Simulation summary

With DFT-LDA, we obtain for boron-doped TiO2 anatase (2 B in place of titanium and 1 vacant oxygen site in 12 formula units) (lowest-energy config. found, stress σ = 0, s.g. P1, ideal anatase axes a ≤ b) (remark: the same calculation in r2SCAN+rVV10 missed its lab check) a soft-mode share of the c-axis lattice permittivity of 0.10.